We ran HSE06 on RhBiF₆ [R3̄] and found that its unit-cell parameter c is 14.69 Å, its volumetric mass density is 5.448 g/cm³ and its average nearest-neighbor distance is 2.011 Å.
We ran HSE06 on HfSrBaS₄ [Cmmm] (under biaxial strain of -0.5% in the (001) plane) and found that its V/N is 27 Å³ per atom.
We ran PBEsol on TiPt2Al [P4/mmm] (-3% biaxial strain in the (001) plane) and found that its minimum optical phonon frequency ω_min at the Γ point (imaginary modes negative) is 78.33 cm⁻¹.
We ran r²SCANh on La₃AsOS₂ [C2/m] and found that its calculated E_g^dir is 1.018 eV.
When unstrained SnS (Pnma) is measured, the electron mass is 0.45 m_e (density-of-states, approximate). We ran optB88-vdW on β-SnS (under biaxial strain of -1% in the (010) plane) (remark: doubtful: the gap is so narrow that the bands may be inverted) and found that its average electron effective mass is 0.22 m_e.
When InBiSe₂ [R3̄m] is calculated with r2SCAN, the ΔE_f is -0.4 eV/atom.
When AlB2-type NbB₂ ([11̄00], [112̄0] shear strain component = +6.75%) is calculated with PET-OMAD-S (machine-learned potential), the energy relative to the unstrained structure is 27.68 meV atom⁻¹ and the τ is 14.41 GPa.
We ran GW (G0W0@r²SCAN) on ZrGeSi₂O₈ [Pm] and found that its calculated E_g is 3.6 eV.
We ran PBEsol on Li₄Pd [Immm] and found that its B_0 is 30 GPa.
We ran SG4 on HfTa2C [Cmmm] (+3% uniaxial strain along [100]) and found that its average DOS within approximately ±0.2 eV of the Fermi level is 0.515 states/eV per atom, its mean Fermi velocity ⟨v_F⟩ is 4.163 10⁵ m/s, its energy relative to the unstrained structure is 13.55 meV atom⁻¹ and its σ_uniaxial (tensile > 0) is 9.009 GPa.
When chalcopyrite AlCuTe₂ (under uniaxial strain of -2.25% in the [001] direction) is calculated with HSE06, the V/N is 28 Å³ per atom.
When ZnCd₄SeTe₄ [Cm] is calculated with PET-MAD-S 1.6 (machine-learned potential), the B_0 is 41 GPa.
When LuYGe₂O₇ [C2] is calculated with MACE-MPA-0 (machine-learned potential), the V/N is 14 Å³ per atom.
When ZnBeTe₂ [Pna2₁] is calculated with PBEsol, the V/N is 25 Å³ per atom.
When Cs₂Ge₂Se₅ [P2₁/c] is calculated with HSE06, the average electron effective mass is 0.44 m_e.
When r-BN ([11̄00], [112̄0] shear strain component = +1.5%) is calculated with rVV10 (remark: doubtful), the harmonic mean of the directional hole effective masses is 0.941 m_e.